First-principles data

Task: estimate the r2SCAN on HSE06 geometries result for a F<sub>O</sub>-V<sub>Zn</sub> pair in wurtzite ZnO (space group P6<sub>3</sub>mc) (charge 0, spin 1/2, about C1 symmetry, nucleus: Zn with 4 O at 1.94 to 2.00 Å, 2.0 Å from the atom with the most spin, the higher in isotropic coupling's size of 2 such) (remark: the isotropic part lacks core polarization).
Answer: isotropic ⁶⁷Zn hyperfine coupling a -19.3 MHz and axial ⁶⁷Zn hyperfine coupling b (A∥ = a + 2b) -2.23 MHz